DFT results

When the band of the umbrella of CH3 bonded to Si (2 modes per cell) at the reacting site after the step O-H* + SiMe3Cl → O-SiMe2Cl* + CH4 on α-cristobalite SiO2(101) with 4.9 single silanols per nm² (1.6 nm² cell) is calculated with r2SCAN+rVV10 (remark: such values missed their lab check in r2SCAN+rVV10; the product may have lower forms), the ν̃_harm of the band's lowest-wavenumber component is 1278 cm⁻¹ and the position of the band's highest-lying mode in the harmonic approximation is 1282 cm⁻¹.
When the band of the antisymmetric N-H stretch of NH2 bonded to Si (2 modes per cell) at the reacting site after the step N-H* + Hf(NMe2)4 → N-Hf(NMe2)3* + HNMe2 on β-Si<sub>3</sub>N<sub>4</sub>(0001) covered with NH<sub>2</sub> (6.0 nm⁻²) and NH (6.0 nm⁻²) (1.5 nm² cell) is calculated with r2SCAN+rVV10 (remark: such values missed their lab check in r2SCAN+rVV10; the product may have lower forms), the ν̃_harm of the band's lowest-wavenumber component is 3571 cm⁻¹ and the position of the band's highest-lying mode in the harmonic approximation is 3598 cm⁻¹.
We ran r2SCAN+rVV10 on the band of the antisymmetric deformation of CH3 bonded to C (mixed with the scissor of CH2 bonded to C and N; antisymmetric deformation of CH3 bonded to N; 7 modes per cell) at the reacting site after the step O-H* + Hf(NEtMe)4 → O-Hf(NEtMe)3* + HNEtMe on OH/H-terminated Si(100)-(2×1) (one of each per dimer, all OH on the same side of the dimer row) (1.2 nm² cell) (remark: the product may have lower forms) and found that its ν̃_harm of the band's lowest-wavenumber component is 1465 cm⁻¹ and its position of the band's highest-lying mode in the harmonic approximation is 1488 cm⁻¹.
When the band of the rock of CH3 bonded to Si (the 2nd highest in wavenumber of 3 such; 2 modes per cell) at the reacting site after the step O-H* + SiMe3(NMe2) → O-SiMe3* + HNMe2 on hydroxylated (0001) surface of α-Al<sub>2</sub>O<sub>3</sub> at a bridging OH coverage of 15.3 nm⁻² (1.4 nm² cell) is calculated with r2SCAN+rVV10 (remark: such values missed their lab check in r2SCAN+rVV10; the product may have lower forms), the ν̃_harm of the band's lowest-wavenumber component is 754 cm⁻¹ and the position of the band's highest-lying mode in the harmonic approximation is 776 cm⁻¹.
When the band of the N-C stretch of CH3 bonded to N (mixed with the skeletal bend at Hf bonded to three N and O; N-C stretch of CH2 bonded to C and N; the higher in wavenumber of 2 such; 3 modes per cell) at the reacting site after the step O-H* + Hf(NEtMe)4 → O-Hf(NEtMe)3* + HNEtMe on OH/H-terminated Ge(100)-(2×1) (one of each per dimer, all OH on the same side of the dimer row) (1.3 nm² cell) is calculated with r2SCAN+rVV10 (remark: the product may have lower forms), the ν̃_harm of the band's lowest-wavenumber component is 1138 cm⁻¹, the position of the band's highest-lying mode in the harmonic approximation is 1173 cm⁻¹, the harmonic wavenumber for polarization perpendicular to the surface is 1156 cm⁻¹ and the harmonic frequency for in-plane polarization is 1148 cm⁻¹.
We ran r2SCAN+rVV10 on the band of the bend of OH bonded to two Hf (mixed with the skeletal bend at OH bonded to two Hf; symmetric Hf-O stretch of OH bonded to two Hf; the 5th highest in wavenumber of 5 such; 2 modes per cell) at the reacting site after the step O-H* + HfBr4 → O-HfBr3* + HBr on hydroxylated monoclinic HfO2(-111), with 2.3 terminal OH and 2.3 bridging OH per nm² (1.3 nm² cell) (remark: such values missed their lab check in r2SCAN+rVV10; the product may have lower forms; less sure, as it couples to atoms that were held) and found that its ν̃_harm of the band's lowest-wavenumber component is 487 cm⁻¹ and its position of the band's highest-lying mode in the harmonic approximation is 491 cm⁻¹.
We ran r2SCAN+rVV10 on the band of the C-C stretch of CH bonded to two C and Ru (mixed with the bend of CH bonded to two C and Ru; the highest in wavenumber of 4 such; 2 modes per cell) at the reacting site after the step aniline → NHPh* + H* (aniline dissociates at a bond to H) on bare Ru(0001) (1.0 nm² cell) (remark: such values missed their lab check in r2SCAN+rVV10; the product may have lower forms) and found that its ν̃_harm of the band's lowest-wavenumber component is 1436 cm⁻¹ and its position of the band's highest-lying mode in the harmonic approximation is 1464 cm⁻¹.
When the band of the scissor of NH2 bonded to Al (6 modes per cell) on AlN(10-10), with one NH2 on each top Al and one H on each top N (0.9 nm² cell) is calculated with r2SCAN+rVV10, the ν̃_harm of the band's lowest-wavenumber component is 1560 cm⁻¹ and the position of the band's highest-lying mode in the harmonic approximation is 1593 cm⁻¹.